Computed values

- tetragonal Sn3SeTe2 (I4/mmm), at p = 4 GPa: HSE03 calculated E_gap 0.0 eV
- trigonal BaMnOsO6 (P312): SevenNet-0 (machine-learned potential) C44 26.90 GPa, isotropic Poisson ratio (VRH) 0.349, longitudinal wave speed cL in a polycrystal 4.491 km s⁻¹, speed of sound (shear waves, polycrystal) 2.162 km s⁻¹, elastic Debye temperature θD 292.2 K